Simulation summary

Compound  Space group  Theory  Volume per atom [Å3/atom]
Sn$_{2}$PtS$_{6}$  R$\bar{3}$  HSE06+D3  22.0
LaY$_{3}$Sc$_{4}$Pt$_{8}$  I4/mmm  PET-MAD-S 1.6 (machine-learned potential)  19.8
VWTaC$_{3}$  P3m1  r²SCAN  10.2
ordered Cd$_{0.4}$Hg$_{0.4}$Zn$_{0.2}$Se$_{0.6}$S$_{0.4}$  Cm  HSE  26.5